First-principles data

PBE predicts that a (10-10) slab of δ′-NbN [P63/mmc, No. 194] (7.8-Å-thick slab) has a mean distance to the nearest neighbour of 2.157 Å, a distance between the film's outermost nuclei of 6.457 Å and a shortest distance between two atoms of 2.129 Å. r2SCAN+D3(BJ) predicts that monoclinic HfPt2SeS4Te [Cm, No. 8] has a formation energy of -0.80 eV per atom.